Simulation summary

Task: estimate the DFT-PBE result for ZrO₂ [Pbcn, no. 60].
Answer: density 5.405 g/cm³, mean distance to the nearest neighbour 2.049 Å, lattice constant a 4.977 Å, lattice constant b 5.785 Å, lattice constant c 5.260 Å and mean distance from the Zr site to its 6 nearest neighbours 2.118 Å
Experiment gives ZrO2 (baddeleyite, P21/c) a density of 5.85 g/cm³.

Q: What does DFT-r2SCAN give for Cs4CdPb3Br12 [Im-3m] (+2.4% biaxial strain in the (001) plane)?
A: The density is 4.462 g/cm³, the mean distance to the nearest neighbour is 3.148 Å, the shortest distance from Cs to its first shell of neighbours is 4.161 Å, the longest distance from Cs to its first shell of neighbours is 4.230 Å and the strain normal to the (001) plane is -0.870 %.

Task: estimate the DFT-PBEsol result for Al₅Cu₄Rh₃ [Cmm2, no. 35].
Answer: density 7.148 g/cm³, mean distance to the nearest neighbour 2.418 Å, lattice constant a 4.609 Å, lattice constant b 8.198 Å, lattice constant c 8.581 Å and mean distance from the Rh site to its first shell of neighbours 2.802 Å

Task: estimate the DFT-PBEsol result for AgCaAs [P6₃/mmc, no. 194].
Answer: density 5.688 g/cm³, mean distance to the nearest neighbour 2.767 Å, lattice constant a 4.423 Å, lattice constant c 7.682 Å and mean distance from the Ag site to its 3 nearest neighbours 2.553 Å

Task: estimate the DFT-PBE result for PbSiC₂ [P4̄m2, no. 115].
Answer: density 7.639 g/cm³, mean distance to the nearest neighbour 2.025 Å, lattice constant a 3.387 Å, lattice constant c 4.915 Å and mean distance from the Pb site to its 4 nearest neighbours 2.261 Å

Task: estimate the DFT-PBEsol result for ordered Ga₀.₅Al₀.₅N [P2/m, no. 10].
Answer: density 4.426 g/cm³, mean distance to the nearest neighbour 1.737 Å, lattice constant a 5.380 Å, lattice constant b 3.108 Å, lattice constant c 5.878 Å and β of the conventional cell 107.8 °

Q: What does DFT-PBEsol give for Zr3Mo2CrN6 [P3m1] (remark: not the ground state)?
A: The density is 7.782 g/cm³, the mean distance to the nearest neighbour is 2.185 Å, the lattice constant a is 2.968 Å, the lattice constant c is 16.82 Å and the mean distance from the Zr site to its 6 nearest neighbours is 2.280 Å.

Q: What does r2SCAN+rVV10 give for PbSnSeTe [Pm, no. 6]?
A: The density is 7.086 g/cm³, the mean distance to the nearest neighbour is 2.961 Å, the lattice constant a is 4.502 Å, the lattice constant b is 4.414 Å, the lattice constant c is 12.56 Å and the β of the conventional cell is 91.11 °.

Task: estimate the DFT-PBEsol result for CrNb₃C₂N₂ [Cm, no. 8].
Answer: density 7.726 g/cm³, mean distance to the nearest neighbour 2.119 Å, lattice constant a 7.506 Å, lattice constant b 2.933 Å, lattice constant c 7.514 Å and β of the conventional cell 95.91 °

Task: estimate the DFT-PBE result for In [Fm-3m].
Answer: density 7.003 g/cm³, mean distance to the nearest neighbour 3.377 Å, lattice constant a 4.775 Å and mean distance from the In site to its 12 nearest neighbours 3.377 Å
When In (A6, I4/mmm) is measured, the density is 7.31 g/cm³ (298 K).

Q: What does DFT-PBEsol give for perovskite ZnKF₃?
A: The density is 4.012 g/cm³, the mean distance to the nearest neighbour is 2.197 Å, the lattice constant a is 4.058 Å and the mean distance from the Zn site to its 6 nearest neighbours is 2.029 Å.
When it is measured, the density is 4.02 g/cm³ (perovskite) and a = 4.056 Å (cubic perovskite).

Task: estimate the DFT-PBEsol result for LiPt [Pm3̄m, no. 221].
Answer: density 13.39 g/cm³, mean distance to the nearest neighbour 2.534 Å, lattice constant a 2.926 Å and mean distance from the Pt site to its 8 nearest neighbours 2.534 Å

Q: What does DFT-PBE give for NiSi [P6₃/mmc, no. 194] (NiAs-type input structure)?
A: The density is 5.606 g/cm³, the mean distance to the nearest neighbour is 2.358 Å, the lattice constant a is 3.510 Å, the lattice constant c is 4.818 Å and the shortest distance from Ni to another atom is 2.358 Å.
Experimentally, NiSi (orthorhombic, Pnma) has a density of 5.92 g/cm³ (theoretical density).

Task: estimate the DFT-PBE result for Ba2NbRuO6 [Fm-3m].
Answer: density 6.943 g/cm³, mean distance to the nearest neighbour 2.190 Å, lattice constant a 8.144 Å and mean distance from the Nb site to its 6 nearest neighbours 2.011 Å

Q: What does PBE+D3(BJ) give for GaLiCl₄ [C2/m, no. 12]?
A: The density is 2.877 g/cm³, the mean distance to the nearest neighbour is 2.390 Å, the lattice constant a is 11.81 Å, the lattice constant b is 3.547 Å, the lattice constant c is 6.136 Å and the β of the conventional cell is 101.3 °.

Q: What does DFT-r2SCAN give for W2CoPt [Pmm2]?
A: The density is 18.16 g/cm³, the mean distance to the nearest neighbour is 2.683 Å, the lattice constant a is 2.703 Å, the lattice constant b is 4.370 Å, the lattice constant c is 4.812 Å and the mean distance from the Co site to its 12 nearest neighbours is 2.712 Å.

Q: What does DFT-PBE give for ReTaB [Fmmm, no. 69]?
A: The density is 16.61 g/cm³, the mean distance to the nearest neighbour is 2.393 Å, the lattice constant a is 4.857 Å, the lattice constant b is 7.824 Å, the lattice constant c is 7.956 Å and the mean distance from the Ta site to its 15 nearest neighbours is 2.789 Å.

Q: What does DFT-PBE give for ZrN [P6₃/mmc, no. 194]?
A: The density is 6.969 g/cm³, the mean distance to the nearest neighbour is 2.327 Å, the lattice constant a is 3.195 Å, the lattice constant c is 5.673 Å and the mean distance from the Zr site to its 6 nearest neighbours is 2.327 Å.
In the lab, ZrN (phase not stated) shows a density of 7.09 g/cm³ (cubic).

Task: estimate the DFT-PBEsol result for TlCsH₂ [R3̄m, no. 166].
Answer: density 6.602 g/cm³, mean distance to the nearest neighbour 2.696 Å, lattice constant a 4.117 Å, lattice constant c 17.44 Å and mean distance from the Tl site to its 6 nearest neighbours 2.578 Å

Task: estimate the DFT-PBEsol result for Ta₂SiS [Amm2, no. 38].
Answer: density 10.81 g/cm³, mean distance to the nearest neighbour 2.437 Å, lattice constant a 6.080 Å, lattice constant b 13.10 Å and lattice constant c 4.884 Å

Task: estimate the DFT-r2SCAN result for AlScO₃ [R3m, no. 160].
Answer: density 3.827 g/cm³, mean distance to the nearest neighbour 1.912 Å, lattice constant a 3.207 Å, lattice constant c 17.52 Å and mean distance from the Sc site to its 6 nearest neighbours 2.125 Å
When AlScO3 (perovskite, Pnma) is measured, the density is 4.28 g/cm³.

Task: estimate the DFT (LDA) result for V₆PN₂ [P3̄1m, no. 162] (P3̄1m configuration, 67% heteroatomic pairs).
Answer: density 5.934 g/cm³ and mean distance to the nearest neighbour 1.990 Å

Task: estimate the DFT-PBE result for Al₃Ga₃As₂PSb₃ [P31m, no. 157] (P31m configuration, 33% heteroatomic pairs).
Answer: density 4.429 g/cm³, mean distance to the nearest neighbour 2.514 Å, lattice constant a 7.240 Å and lattice constant c 13.81 Å

Task: estimate the DFT-PBEsol result for Ga₂O₃ [P4̄m2, no. 115].
Answer: density 5.528 g/cm³, mean distance to the nearest neighbour 2.020 Å, lattice constant a 3.409 Å, lattice constant c 4.845 Å and mean distance from the Ga site to its 6 nearest neighbours 2.055 Å
When Ga2O3 (α, R-3c) is measured, the density is 6.4 g/cm³.

Task: estimate the DFT-PBE result for Al₂BiLaO₆ [P4/nbm, no. 125].
Answer: density 7.437 g/cm³, mean distance to the nearest neighbour 2.035 Å, lattice constant a 5.382 Å and lattice constant c 7.675 Å

Task: estimate the DFT-PBEsol result for VWO5 [I4mm].
Answer: density 4.526 g/cm³, mean distance to the nearest neighbour 1.813 Å, lattice constant a 5.087 Å, lattice constant c 8.924 Å and mean distance from the V site to its 5 nearest neighbours 1.817 Å

Q: What does DFT-PBEsol give for GdOBr [P4/nmm]?
A: The density is 6.868 g/cm³, the mean distance to the nearest neighbour is 2.553 Å, the lattice constant a is 3.854 Å, the lattice constant c is 8.243 Å and the mean distance from the Gd site to its 4 nearest neighbours is 2.251 Å.
Experiment gives it a = 3.895, c = 8.116 Å.

Task: estimate the DFT-PBEsol result for SiS₂ [C2, no. 5].
Answer: density 1.992 g/cm³, mean distance to the nearest neighbour 2.136 Å, lattice constant a 8.217 Å, lattice constant b 9.440 Å, lattice constant c 8.069 Å and β of the conventional cell 100.7 °
Experimentally, SiS2 (orthorhombic, Ibam) has a density of 2.04 g/cm³.

Task: estimate the DFT-PBEsol result for Al₁₀ReTa [P312, no. 149].
Answer: density 5.748 g/cm³, mean distance to the nearest neighbour 2.730 Å, lattice constant a 4.901 Å, lattice constant c 8.846 Å and mean distance from the Re site to its 12 nearest neighbours 2.770 Å

Task: estimate the DFT-PBE result for B₂Al₂P₃As [Amm2, no. 38].
Answer: density 3.041 g/cm³, mean distance to the nearest neighbour 2.141 Å, lattice constant a 3.531 Å, lattice constant b 7.111 Å, lattice constant c 10.59 Å and mean distance from the B site to its 4 nearest neighbours 2.088 Å

Task: estimate the DFT-PBEsol result for PbTe [P6₃/mmc, no. 194].
Answer: density 6.699 g/cm³, mean distance to the nearest neighbour 3.137 Å, lattice constant a 5.433 Å, lattice constant c 6.492 Å and mean distance from the Pb site to its 4 nearest neighbours 3.164 Å
As measured, PbTe (Fm-3m) has a density of 8.2379 g/cm³ (single crystal, 303.2 K).

Task: estimate the rev-vdW-DF2 result for Ge₂VSbS₅ [P3m1, no. 156].
Answer: density 4.351 g/cm³, mean distance to the nearest neighbour 2.579 Å, lattice constant a 3.749 Å, lattice constant c 15.00 Å and mean distance from the S site to its first shell of neighbours 2.625 Å